First-principles data

Within PBEsol, orthorhombic Mn3Sc2HfGe3 (space group Amm2) is found to have a ScMnGe–HfMnGe mixing energy (P-62m endmembers as reference) of -7.376 meV/atom, a Poisson's ratio from the Hill-averaged bulk and shear moduli of 0.240, a longitudinal sound velocity v_l (polycrystalline) of 5.597 km/s, a transverse sound velocity v_t of the polycrystalline aggregate of 3.272 km/s and a Debye characteristic temperature from elastic data of 432.3 K.